DFT results

We ran r²SCAN+U on rhombohedral iron gold chromium oxide FeAu2CrO4 in No. 166 and found that its modulus of rigidity (G) is 56 GPa and its elastic modulus (E) is 153 GPa.

We ran r²SCAN+rVV10 on trigonal barium tin sulfide BaSn2S2 in No. 164 and found that its K0 is 39 GPa.

We ran r²SCAN+rVV10 on parawollastonite-type cadmium metasilicate and found that its K0 is 123 GPa.

We ran r²SCAN+U+rVV10 on AlWO4 in C2/m and found that its K0 is 270 GPa.

When orthorhombic TiGeO4 in No. 65 (temperature: 300) is calculated with Boltzmann equation in PET-MAD, on a structure that the potential relaxed and DFT didn't, the off-diagonal fraction κOD/κL at 300 K (phonon Boltzmann transport, MLFF) is 2.94 %, the proportion of heat-carrying phonon scattering due to 4-phonon interactions at 300 K (Peierls-Boltzmann equation, machine-learning force field) is 7.7 %, the phonon MFP at 50% of cumulative κL at 300 K from the Boltzmann transport equation with an MLIP is 20.5 nm, the lattice thermal conductivity κa at 300 K (Boltzmann transport, ML potential) is 15.45 W/(m·K), the bb component of the lattice thermal conductivity tensor at 300 K (BTE with MLIP force constants) is 12.76 W/(m·K) and the phonon thermal conductivity along the c axis at 300 K from the BTE with an ML potential is 24.88 W/(m·K).

We ran r²SCAN, intrinsic part, bands filled at 300 K on orthorhombic niobium tungsten oxide Nb3WO5 in No. 38 and found that its intrinsic spin Hall conductivity calculated with r²SCAN is -183 ħ/e S/cm and its r2SCAN spin Hall conductivity with spin polarization parallel to the spin current is 245 ħ/e S/cm.

We ran r²SCAN on tetragonal tungsten oxytetrafluoride (WOF4) in No. 79 and found that its D_calc is 5.36 g cm⁻³, its energy relative to the most stable decomposition products is -20 meV atom⁻¹ and its atomisation energy per atom is 5.19 eV atom⁻¹. When WOF4 (monoclinic, C2/m) is measured, the density is 5.07 g/cm³.

When trigonal Cs2Sc(HPO3)2Cl in No. 164 is calculated with r²SCAN, the volume is 18.5 Å³ per atom.

When a (001)-oriented surface of tetragonal sodium zirconium selenide NaZrSe2 in No. 141 is calculated with r²SCAN, the surface formation energy is 0.39 J m⁻².

When rhombohedral magnesium cobaltite (MgCo2O4) in No. 160 is calculated with r²SCAN, the thermal-conductivity-weighted median phonon mean free path at 300 K from r2SCAN BTE calculations is 131.1 nm, the four-phonon (4ph) share of scattering among the phonons responsible for heat transport at 300 K from the Peierls–Boltzmann equation in r2SCAN is 2.8 % and the κ_lat/α_linear (r2SCAN, 300 K) is 4.45 MW/m.

When RbSiAsTe in P63mc is calculated with r²SCAN, the ΔEf is -0.59 eV atom⁻¹.

When monoclinic manganese iron silicide MnFeSi2 in No. 4 (double counting: fixed, bands: r2scan, kelvin: 600) is calculated with r²SCAN+DMFT at 600 K with a fixed double counting (remark: with mostly assumed scattering), the κel (DMFT, PM phase, T = 600 K) is 5.9 W/(m·K).

We ran r²SCAN on orthorhombic Pd12P2H5 in No. 25 and found that its ΔEf is -0.23 eV atom⁻¹.

We ran Boltzmann equation in r²SCAN on cubic Cs-Pb-Sn compound Cs4Pb3Sn in No. 218 (temperature: 300) and found that its average κL (r2SCAN, 300 K) is 0.19 W/(m·K), its minimum principal component of κph(300 K) from the BTE at the r²SCAN level is 0.19 W/(m·K), its κL anisotropy (max/min) at 300 K from the r²SCAN phonon BTE is 1.00, its r2SCAN BTE mode-averaged phonon linewidth normalized by frequency at 300 K is 6.10 % and its fractional contribution of intermode tunnelling to κph at T = 300 K from the phonon Boltzmann equation in r2SCAN is 41.00 %.

We ran r²SCAN on rhombohedral niobium carbide NbC6 in No. 166 and found that its volume is 8.0 Å³ per atom.

When B19 MoIr in No. 51 is calculated with r²SCAN, the modulus of rigidity (G) is 182 GPa and the elastic modulus (E) is 462 GPa.